Computed values

- R-3m LiPb(10-11) on P63/mmc Mg(0001): r2SCAN+rVV10 work of separation 1.14 J m⁻², smallest cross-interface atomic separation 2.91 Å, CPD 0.188 eV
- Fm-3m LaN(100) on Cmcm Sr3Sn2O7(100): r2SCAN+rVV10 work of separation 0.644 J m⁻², smallest cross-interface atomic separation 2.55 Å, interface dipole potential 0.782 eV
- GdNbO₄(110)/CaZn₂As₂(10-11): r2SCAN+rVV10 work of separation 0.827 J m⁻², smallest cross-interface atomic separation 2.04 Å, interface dipole potential -1.67 eV
- Ni₃Si(110)/Sr₂Nb₂O₇(010): r2SCAN+rVV10 (remark: this method failed a lab check: work of separation) work of separation 1.31 J m⁻²
- YGe(010)/bcc W(110), fit 2: r2SCAN+rVV10 work of separation 3.60 J m⁻², smallest cross-interface atomic separation 2.50 Å, CPD -0.651 eV
- Pm-3m NiAl(110) on F-43m GaP(110): r2SCAN+rVV10 (remark: this method failed a lab check: work of separation) work of separation 1.52 J m⁻²
- Pm-3m Ni3Si(100) on P21/c HfO2(10-1): r2SCAN+rVV10 (remark: this method failed a lab check: work of separation) work of separation 1.79 J m⁻²
- Imma BaAg2(011) on Pmn21 WTe2(001): r2SCAN+rVV10 work of separation 0.841 J m⁻², smallest cross-interface atomic separation 3.29 Å, CPD -2.34 eV
- BiFeO₃(11-20)/Ga₂AsP(100) [zincblende (110)]: r2SCAN+rVV10 work of separation 1.48 J m⁻², smallest cross-interface atomic separation 1.87 Å, interface dipole potential -0.264 eV
- hexagonal C(0001)/cubic TaN(100): r2SCAN+rVV10 work of separation 0.634 J m⁻², smallest cross-interface atomic separation 2.87 Å, CPD 1.27 eV
- R32 Ni3S2(21-31) on I4/mmm Nd2O2Te(103): r2SCAN+rVV10 (remark: this method failed a lab check: work of separation) work of separation 0.671 J m⁻²
- c-BN(110)/AgI(110): r2SCAN+rVV10 work of separation 0.218 J m⁻², smallest cross-interface atomic separation 2.52 Å, interface dipole potential -0.551 eV